NiAs-type magnesium selenide by DFT-LDA -> mean atomic volume 19.7 Å³ per atom
GaO (gallium monoxide) (space group No. 71), +3% biaxial strain in the (001) plane by GFN1-xTB (tight binding) (remark: doubtful: it relaxed to a cell whose proportions differ from the given one's by over 8%) -> mean atomic volume 15.2 Å³ per atom